DFT results

Q: What does optB88-vdW//r2SCAN+rVV10 give for the reaction O-H* + Ru(EtCp)(NC4H4) → O-Ru(EtCp)* + pyrrole (Ru(EtCp)(NC4H4) = (ethylcyclopentadienyl)(pyrrolyl)ruthenium) on β-Si₃N₄(0001) surface with OH and NH densities of 6.0 and 6.0 nm⁻², respectively (simulation cell cross-section 1.50 nm²) (remark: r2SCAN+rVV10 missed its lab check on barriers; the slab has a lower form)?
A: The Ea from the adsorbed state is 1.04 eV and the ΔETS (vs. separated reactants) is -0.17 eV.

Task: estimate the optB88-vdW//r2SCAN+rVV10 result for the reaction Si-H* + SiCl4 → Si-Cl* + SiHCl3 on H–Si(110) (every top-layer Si singly H-terminated) (simulation cell cross-section 1.25 nm²) (remark: r2SCAN+rVV10 missed its lab check on barriers).
Answer: Ea from the adsorbed state 1.87 eV and ΔETS (vs. separated reactants) 1.45 eV

Task: estimate the rev-vdW-DF2//r2SCAN+rVV10 result for the etch step (*O)SiF3 + COF2(g) → *OCOF + SiF4(g) (COF2 breaking the last Si-O back bond; once the site has reacted with 1 HF) on α-quartz SiO₂(0001) surface with 9.7 geminal OH groups per nm² (supercell cross-section 1.44 nm²) (remark: r2SCAN+rVV10 missed its lab check on barriers).
Answer: energy barrier from the adsorbed reactants to the transition state 2.76 eV, transition state energy ETS referenced to the free reactants 2.55 eV and E(TS) − E(adsorbed products) 2.61 eV

Q: What does ωB97M-V//r2SCAN+rVV10 give for the etch step (*Ge)(*GeF)(*Si)SiF + HF(g) → (*Ge)(*Si)SiF2 + *GeHF (HF breaking the Si-Ge dimer bond) on Si₀.₅Ge₀.₅(100)-2×1 capped with one F per dimer atom (one Si at the site coordinated before the step to F at 1.59 Å, Si at 2.36 Å and Ge at 2.39 and 2.47 Å, 1.22 nm² simulation cell) (remark: r2SCAN+rVV10 missed its lab check on barriers; one random arrangement of the alloy)?
A: The intrinsic activation energy (relative to the adsorbed reactant) is 1.40 eV, the apparent activation barrier relative to the separated reactants is 0.94 eV and the activation barrier in the reverse direction is 2.80 eV.

Task: estimate the optB88-vdW//r2SCAN+rVV10 result for the reaction C3H9Si* + H2 → C3H10Si + H* at a full inhibitor layer of (dimethylamino)trimethylsilane (bound by SiMe3(NMe2) + H* → SiC3H9* + C2H7N; 2.7 per nm²) on amorphous Al₂O₃ with 7.2 OH/nm² (simulation cell cross-section 1.11 nm²) (remark: r2SCAN+rVV10 missed its lab check on layers' densities and losses; one patch of a glass that a learned potential made; the slab has a lower form).
Answer: Ea from the adsorbed state 2.48 eV, ΔETS (vs. separated reactants) 2.31 eV, reaction energy from the separated reactants to the adsorbed products 1.09 eV, reaction energy between isolated reactants and isolated products 1.76 eV, ΔE_rxn (separated reactants → separated products, surface annealed) 1.59 eV and byproduct desorption energy, E_des 0.67 eV

Q: What does HSE06-D3(BJ)//r2SCAN+rVV10 give for the reaction Ga(CH3)3(g) → Ga(CH3)2* + CH3* (dissociative adsorption; Ga(CH3)2 goes to the N rest atom and CH3 to the Al adatom) at an adatom and the nearest rest atom (bare Al and bare N) on clean AlN(000-1)-2×2 with Al adatoms (1.00 nm² cell) (remark: r2SCAN+rVV10 missed its lab check on barriers)?
A: The activation barrier from the adsorbed state is 0.15 eV, the relative energy of the transition state (zero = separated reactants) is -3.08 eV and the ΔE‡_rev is 0.79 eV.

Task: estimate the rev-vdW-DF2//r2SCAN+rVV10 result for the reaction Si(nPr)(OMe)3 → Si(nPr)(OMe)2* + OMe* (with further changes of bonds; Si(nPr)(OMe)3 = trimethoxy(propyl)silane) on amorphous HfO₂ with 6.7 OH/nm² (simulation cell cross-section 1.19 nm²) (remark: r2SCAN+rVV10 missed its lab check on barriers; a lower path may exist; one patch of a glass that a learned potential made).
Answer: Ea from the adsorbed state 0.79 eV and ΔETS (vs. separated reactants) -0.42 eV

Task: estimate the HSE06-D3(BJ)//r2SCAN+rVV10 result for the reaction H* + H* → H2(g) (recombinative desorption) with one atom from each of two neighbouring top atoms that aren't dimerised (GeH-H and GeH-H) on H/Ge(001)-(2×1) with ε∥ = −3.0% (periodic surface cell, 2.41 nm²) (remark: r2SCAN+rVV10 missed its lab check on barriers; a lower path may exist).
Answer: ΔE‡ 2.16 eV and reverse activation barrier measured from the adsorbed final state 2.20 eV

Q: What does r2SCAN+rVV10 give for the reaction Ru(dmbd)(CO)3 → Ru(CO)3* + dmbd* (Ru(dmbd)(CO)3 = tricarbonyl(2,3-dimethylbutadiene)ruthenium) at a full inhibitor layer of acetylacetone (enol) (bound by Hacac → C5H7O2* + ½ H2; 3.4 per nm²), less one molecule per cell, on bare TiN(100) (1.78 nm² cell) (remark: not checked against measurements; from a constrained structure, not a true saddle; its electronic state is in doubt)?
A: The Ea from the adsorbed state is 2.53 eV.